{"formula": "RhPd4", "sg": "I4/m, #87", "xc": "r2SCAN meta-GGA", "E_form [eV atom⁻¹]": 0.04}
{"formula": "Li4Nb3TeO12", "sg": "P1, #1", "xc": "r2SCAN meta-GGA", "E_form [eV atom⁻¹]": -2.42}
{"formula": "SrFeTeO6", "sg": "C2, #5", "xc": "r2SCAN+U", "E_form [eV atom⁻¹]": -1.83}
{"formula": "Cd3BeTe4", "sg": "P-43m", "xc": "r2SCAN meta-GGA", "E_form [eV atom⁻¹]": -0.51}
{"formula": "MoPt2", "sg": "Immm, #71", "xc": "r2SCAN meta-GGA", "E_form [eV atom⁻¹]": -0.39}
{"formula": "La4Nb3VO16", "sg": "P-4", "xc": "r2SCAN+rVV10", "E_form [eV atom⁻¹]": -3.42}
{"formula": "Zr5Ge3", "sg": "P63/mcm", "xc": "r2SCAN meta-GGA", "E_form [eV atom⁻¹]": -0.88}
{"formula": "LaY2Mg2", "sg": "I4/mmm, #139", "xc": "r2SCAN meta-GGA", "E_form [eV atom⁻¹]": -0.08}